beta-GaCuO₂, uniaxial [001] strain of -0.8% | DFT-PBEsol | photon energy at which the absorption coefficient reaches 10 μm⁻¹: 1.906 eV | optical reflectivity at a wavelength of 589 nm: 19.80 % | refractive index at a wavelength of 589 nm: 2.428 | absorption index k at 589 nm: 0.599 | refractive index at a wavelength of 193 nm: 1.853 | absorption index k at 193 nm: 0.792
Cd₆Hg₂S₇Se in P3m1, #156, keeping the Pb₂Cd₆S₇Se lattice | DFT-r2SCAN | photon energy at which the absorption coefficient reaches 10 μm⁻¹: 2.455 eV | optical reflectivity at a wavelength of 589 nm: 20.62 % | refractive index at a wavelength of 589 nm: 2.617 | absorption index k at 589 nm: 0.325 | refractive index at a wavelength of 193 nm: 2.525 | absorption index k at 193 nm: 1.283